Calculated properties

formula	symmetry	system	method	remark	result
Li2TeCl6	P-31m	atomically thin sheet, 3-layer stack	r2SCAN+D3(BJ)-ATM	-	ionization potential 7.46 eV
HfSn3S8	Pm	In replacing Sn (site 2 of 3), substituted fraction x = 1/6	r2SCAN+D3(BJ)	-	computed widest gap near the Fermi level 0.884 eV; computed gap between filled and empty levels 0.000 eV
Pd3Cd	Pm-3m	-	DFT-r2SCAN	-	volume 16.0 Å³ per atom
D024 TiPd3	P6_3/mmc	Cr replacing Ti (site 1 of 2), substituted fraction x = 1/12	DFT-r2SCAN	-	substitution energy 1.83 eV
Sr2Si	Pnma	-	rSCAN	-	computed band gap 0.54 eV
FrPbCO3F	P-6m2	-	DFT-r2SCAN	-	hole mass (harmonic mean over directions) 0.899 m_e
Zr4AlN3	P63/mmc	neutral Al-on-N antisite (site 2 of 2), 48-atom cell	DFT (LDA)	-	density of states within about 0.4 eV of the Fermi level 0.289 states/eV per atom
Zr2RuGa3	P6_3/mmc	(10-10) surface plane, 4.5 Å thick	vdW-DF3-opt2	doubtful: it includes the strain energy of another functional's geometry	surface energy 1.71 J/m²